DFT results

GaSb2P2As [#156]
functional: PBEsol
mean density of states in a window of roughly ±0.2 eV centred on EF: 0.266 states/eV per atom